Ti2TaWN2 (space group P4mm)
functional: PET-MAD-S 1.6 (machine-learned potential)
average volume per atom: 12.2 Å3/atom

orthorhombic BiF₆NO₂ (space group Cmmm, No. 65)
functional: r2SCAN+D3(BJ)
average volume per atom: 14.0 Å3/atom

hexagonal Al₂InP₃ (space group P6₃22, No. 182)
functional: r2SCAN+rVV10
average volume per atom: 17.7 Å3/atom

tetragonal CuH₂Hf₂ (space group I4/mmm, No. 139)
functional: DFT-HSE06
remark: doubtful: it relaxed to a cell whose proportions differ from the given one's by over 8%
average volume per atom: 12.1 Å3/atom

K2PdS2 (space group Immm)
functional: PET-OMAD-S (machine-learned potential)
average volume per atom: 23.5 Å3/atom

cubic IrMgPtZn (space group F4̄3m, No. 216)
functional: MACE-MPA-0 (machine-learned potential)
average volume per atom: 14.7 Å3/atom

trigonal Se₃TaTeW (space group P3m1, No. 156)
functional: HSE06+D3(BJ)
average volume per atom: 20.7 Å3/atom

Ga4AlN3Sb2 (space group R3m)
functional: r2SCAN+SOC
average volume per atom: 16.8 Å3/atom

hexagonal Rh₃Ta₄ (space group P6/mmm, No. 191)
functional: optB86b-vdW
average volume per atom: 16.2 Å3/atom

monoclinic SSc₄Se₃Te₂ (space group C2, No. 5)
functional: DFT-HSE06
average volume per atom: 26.5 Å3/atom

LiSnAs (space group R-3m), -3% biaxial strain in the (10-10) plane
functional: PET-OMAD-S (machine-learned potential)
average volume per atom: 21.0 Å3/atom

Ag2H6N2IBr (space group Pm)
functional: TM
average volume per atom: 14.2 Å3/atom

rhombohedral TaW₄ (space group R3̄m, No. 166)
functional: HISS
average volume per atom: 16.1 Å3/atom

RbLiSe (space group P4/nmm)
functional: DFT-PBEsol
average volume per atom: 25.9 Å3/atom

monoclinic In₄Sn (space group C2/m, No. 12), ε_biax = +0.75% in the (001) plane
functional: PET-OMat-S (machine-learned potential)
average volume per atom: 27.8 Å3/atom

Cs5H3F2 (space group C2/m), +2.4% biaxial strain in the (001) plane
functional: r2SCAN+D4
average volume per atom: 30.2 Å3/atom

orthorhombic GaNi₄Sc (space group Cmmm, No. 65)
functional: MACE-MPA-0 (machine-learned potential)
average volume per atom: 13.4 Å3/atom

Ti2Pt2GeSi (space group R3m), -1% biaxial strain in the (0001) plane
functional: DFT-r2SCAN
average volume per atom: 17.0 Å3/atom

monoclinic Ba₂O₆SrW (space group C2/m, No. 12)
functional: vdW-DF
average volume per atom: 16.7 Å3/atom

monoclinic Se₃Te₂Zn₅ (space group C2/m, No. 12)
functional: DFT-PBEsol
average volume per atom: 20.2 Å3/atom

ScB3N4 (space group Pm)
functional: DFT-r2SCAN
average volume per atom: 8.2 Å3/atom

K2ZnTe2 (space group Ibam)
functional: PET-OMAD-S (machine-learned potential)
average volume per atom: 34.7 Å3/atom

tetragonal Au₂MgSr (space group P4/mmm, No. 123)
functional: DFT-PBEsol
average volume per atom: 21.9 Å3/atom

tetragonal Ag₄Te₄Ti (space group I4̄2m, No. 121)
functional: GAM
average volume per atom: 32.9 Å3/atom